Computed values

At the PBEsol on r2SCAN+rVV10 geometries level, an orthorhombic (Pca2_1) Hf0.5Zr0.5O2(001) ferroelectric capacitor with Ti-terminated TiN(111) electrodes at zero bias (8 cation planes thick, ordered alloy, rock-salt TiN strained to fit the film, abrupt single-domain model, polarization counted from cubic fluorite, with Sc in place of all the outermost cations and 1/2 O removed for each outermost cation at its top interface, polarized toward the top interface) (remark: not checked against measurements; a band edge may be pinned at the Fermi level; the film became distorted at an interface) shows an out-of-plane electric field Ez inside the film (negative if antiparallel to P) of -2.1 MV/cm. According to RPBE on r2SCAN+rVV10 geometries, a shorted parallel-plate capacitor made of (0001)-oriented WZ Al0.67Sc0.33N and (111)-oriented, titanium-terminated TiN electrodes (8 cation planes thick, ordered alloy with zigzag chains of the rarer cation, rock-salt TiN strained to fit the film, single domain, with In in place of all the outermost cations at its top interface, polarized away from the top interface) (remark: not checked against measurements; the electrode is strained by up to 5.6%; an interface reacted) has an out-of-plane electric field Ez inside the film (negative if antiparallel to P) of -1.2 MV/cm. According to PBEsol on r2SCAN+rVV10 geometries, a short-circuited W(110)/Hf0.5Zr0.5O2(001)/W(110) capacitor with a polar Pca2_1 film (8 cation planes thick, ordered alloy, bcc W strained to fit the film, abrupt single-domain model, polarization counted from cubic fluorite, with Ta in place of all the outermost cations and 1/2 O added for each outermost cation at its top interface, polarized toward the top interface) (remark: not checked against measurements) has an out-of-plane electric field Ez inside the film (negative if antiparallel to P) of -0.9 MV/cm. At the r2SCAN+rVV10 level, a shorted capacitor of tetragonal (P4mm) PbTiO3 (001) on SrO-ended SrRuO3(001) and under SrO-ended SrVO3(001) (17 cation planes thick, ending in TiO2, cubic perovskite SrRuO3 and cubic perovskite SrVO3 strained to fit the film, abrupt single-domain model, polarized away from the top interface) (remark: not checked against measurements; carriers spilled into the film in r2SCAN+rVV10, so barriers and fields reflect a pinned band edge, not the interface) shows an out-of-plane electric field Ez inside the film (negative if antiparallel to P) of -3.9 MV/cm. At the PBEsol on r2SCAN+rVV10 geometries level, a shorted Hf0.5Zr0.5O2 FeCAP (Pca21 phase, (001) orientation) with TaC(110) on both sides (8 cation planes thick, ordered alloy, rock-salt TaC strained to fit the film, abrupt single-domain model, polarization counted from cubic fluorite) (remark: not checked against measurements) shows an out-of-plane electric field Ez inside the film (negative if antiparallel to P) of -6.3 MV/cm. According to PBEsol on r2SCAN+rVV10 geometries, a shorted capacitor of wurtzite Al0.67Sc0.33N (0001) between W(110) electrodes (8 cation planes thick, ordered alloy with zigzag chains of the rarer cation, bcc W strained to fit the film, abrupt single-domain model, with 1/3 N added for each outermost cation at its top interface, polarized away from the top interface) (remark: not checked against measurements) has an out-of-plane electric field Ez inside the film (negative if antiparallel to P) of 1.4 MV/cm. At the LDA on r2SCAN+rVV10 geometries level, a short-circuited W(110)/HfO2(001)/W(110) capacitor with a polar Pca2_1 film (8 cation planes thick, bcc W strained to fit the film, abrupt single-domain model, polarization counted from cubic fluorite, with 1/2 O removed and 1/2 N added for each outermost cation at its top interface, polarized away from the top interface) (remark: not checked against measurements) shows an out-of-plane electric field Ez inside the film (negative if antiparallel to P) of 2.9 MV/cm. According to TASK on r2SCAN+rVV10 geometries, a polar tetragonal (P4mm) BaTiO3(001) slab between the (001) faces of two short-circuited platinum electrodes (17 cation planes thick, ending in BaO, fcc Pt strained to fit the film, abrupt single-domain model, with Pb in place of all the outermost cations at its top interface, polarized away from the top interface) (remark: not checked against measurements) has an out-of-plane electric field Ez inside the film (negative if antiparallel to P) of 1.0 MV/cm. According to LDA on r2SCAN+rVV10 geometries, a shorted parallel-plate capacitor made of (0001)-oriented WZ Ga0.67Sc0.33N and (001)-oriented, iridium-terminated IrAl electrodes (8 cation planes thick, ordered alloy with zigzag chains of the rarer cation, CsCl-type IrAl strained to fit the film, abrupt single-domain model) (remark: not checked against measurements) has an out-of-plane electric field Ez inside the film (negative if antiparallel to P) of -1.0 MV/cm. At the LDA on r2SCAN+rVV10 geometries level, the Ir(111)/Pca2_1-Hf0.5Zr0.5O2(111)/Ir(111) junction in short circuit (6 cation planes thick, ordered alloy, fcc Ir strained to fit the film, abrupt single-domain model, polarization counted from cubic fluorite, with 1/2 O added for each outermost cation at its top interface, polarized toward the top interface) (remark: not checked against measurements) shows an out-of-plane electric field Ez inside the film (negative if antiparallel to P) of 2.6 MV/cm. According to r2SCAN+rVV10, an orthorhombic (Pca2_1) Hf0.5Zr0.5O2(001) ferroelectric capacitor with Ta-terminated TaN(111) electrodes at zero bias (8 cation planes thick, ordered alloy, rock-salt TaN strained to fit the film, abrupt single-domain model, polarization counted from cubic fluorite, with 1/2 O removed and 1/2 N added for each outermost cation at its top interface, polarized toward the top interface) (remark: not checked against measurements; an electrode reconstructed; a band edge is near the Fermi level in r2SCAN+rVV10, so carriers may spill into the film) has an out-of-plane electric field Ez inside the film (negative if antiparallel to P) of -4.4 MV/cm. According to TASK on r2SCAN+rVV10 geometries, a shorted capacitor of polar (Pca21) ZrO2 (001) between W(110) electrodes (8 cation planes thick, bcc W strained to fit the film, abrupt single-domain model, polarization counted from cubic fluorite, with 1/2 O added and 1/2 H added for each outermost cation at its top interface, polarized toward the top interface) (remark: not checked against measurements) has an out-of-plane electric field Ez inside the film (negative if antiparallel to P) of -1.3 MV/cm.